Zn6BeTe7 [R3, #146] by DFT-PBEsol → hole effective mass m_h* harmonically averaged over directions 0.212 m0, G_Hill 26.25 GPa, modulus of elasticity (Hill average) 67.46 GPa, elastic stiffness c11 92.62 GPa, elastic stiffness c12 34.89 GPa
Mg5SSeTe3 [R3m, #160], +1.2% [1-100] uniaxial strain by MACE-MPA-0+D3(BJ) (machine-learned potential) → strain energy per atom 0.565 meV/atom, axial stress under uniaxial loading (tensile positive) 0.516 GPa
SnCs2Cl2At2 [I4/mmm, #139], at 1 GPa by DFT-HSE06 → computed direct band gap 1.959 eV, hole effective mass m_h* harmonically averaged over directions 0.281 m0
AgNi2Sb [P4/mmm, #123] by DFT-r2SCAN → compression modulus 142 GPa
Mo4Cr2Nb3 [P-3m1, #164] by MACE-MPA-0 (machine-learned potential) → elastic stiffness c44 110.8 GPa, ν (Hill average) 0.376, longitudinal wave velocity of the polycrystalline aggregate 6.323 km s⁻¹, aggregate shear-wave velocity V_S 2.821 km s⁻¹, θ_D from elastic constants 378.9 K
Zn4HfSc3 [P4/mmm, #123] by BLYP → enthalpy of formation -0.33 eV/atom
Sc3ZnAsTe4 [P1, #1] by DFT-PBEsol → computed direct band gap 1.460 eV
Zn2AgS4 [Fd-3m] by DFT-PBEsol → enthalpy of formation -0.12 eV/atom
SnCdK2 [Cmcm, #63] by SevenNet-0 (machine-learned potential) → cell volume per atom 38.6 A^3/atom
Pb2FeTaO6 [Pmm2] by HSEsol (remark: not the ground state) → magnetic moment per atom 0.50 Bohr magnetons per atom
BeGa2SiN4 [I-42m] by DFT-PBEsol → lowest ω_opt(Γ) (< 0 if imaginary) 218.4 cm⁻¹, ε_∞ (isotropic average) 5.152, n_avg (long-wavelength limit, mean over directions) 2.270, birefringence n_∥ − n_⊥ relative to the optic axis 0.022
Na3AsSe3 [R3c, #161] by SevenNet-l3i5 (machine-learned potential) → lowest ω_opt(Γ) (< 0 if imaginary) 42.15 cm⁻¹
AlAgMg2Te4 [I-42m, #121] by DFT-HSE06 → conduction-band effective mass 0.16 m0
VTiHfTe6 [P3m1, #156] by rev-vdW-DF2 → magnetic moment per atom 0.13 Bohr magnetons per atom
Ni4Pd [C2/m, #12] by EAM (force field) → lowest ω_opt(Γ) (< 0 if imaginary) 121.2 cm⁻¹
Fe5Ni7 [C2/m] by DFT-r2SCAN → magnetic moment per atom 1.57 Bohr magnetons per atom